FrTlLu₂Se₄ (P6̄m2, #187)
functional: HSEsol
average volume per atom: 29.0 Å³ per atom

CuTa₂NbS₆ (P6₃22, #182), without spin polarization
functional: r2SCAN+rVV10
average volume per atom: 17.6 Å³ per atom

Sc2InCl4F3 (P2/m)
functional: r2SCAN+rVV10
shear modulus μ: 15 GPa
Young modulus: 40 GPa

lithium strontium orthosilicate (I4̄2m, #121)
functional: PBE
crystallographic density Dx: 3.51 g/cc
energy relative to competing phases: 10 meV atom⁻¹
cohesive energy: 5.40 eV atom⁻¹

Cs₃Rb₄K₂As₃ (P3̄m1, #164)
functional: r2SCAN+rVV10
average volume per atom: 36.6 Å³ per atom

MnMoN2 (Pbcm)
functional: r2SCAN
energy gain of noncollinear order over the lowest collinear state: 0.0 meV per magnetic atom
energy gain of noncollinear order at fixed geometry: 0.0 meV per magnetic atom
stabilisation energy of non-coplanar magnetic order with respect to the lowest-energy planar or collinear order: 0.0 meV per magnetic atom
stabilisation energy of the lowest-energy order found (collinear or non-collinear) with respect to the candidate's own magnetic order: 0.0 meV per magnetic atom
m_net per magnetic atom (spins free to rotate): 0.00 Bohr magnetons
magnetization allowing for noncollinear spins: 0.00 T

manganese selenite (R3c, #161)
functional: r2SCAN+U
crystallographic density Dx: 4.73 g/cc
energy relative to competing phases: 107 meV atom⁻¹

Sr₂Br₃ (P6₃mc, #186)
functional: r2SCAN
computed minimum direct energy gap: 1.06 eV

Li₂Al₂SeS₃ (Pc, #7)
functional: r2SCAN
average volume per atom: 20.7 Å³ per atom

AcRu₂Ga₂ (I4/mmm, #139)
functional: r2SCAN, from the elastic constants
polycrystalline longitudinal sound velocity: 3.59 km/s
polycrystalline transverse sound velocity: 1.63 km/s
Debye characteristic temperature from elastic data: 197 K

Li₂ZnSiS₄ (I4̄, #82), gap: HSE06, wavelength: 1030, thickness: 500
functional: r2SCAN+rVV10 with independent particles and HSE06's gap, where absorption reaches 1 per μm
remark: by direct transitions alone, 0.66 eV above the indirect gap
E(α = 1 μm⁻¹): 5.08 eV

RuReO₆ (R3̄, #148)
functional: r2SCAN
largest local moment: 0.99 Bohr magnetons
magnetization: 0.00 T
abs((N_↑ − N_↓)/(N_↑ + N_↓)) at EF: 0.0 %
magnetic energy difference ΔE = E_other − EFM (lowest-energy other order): -131.6 meV per magnetic atom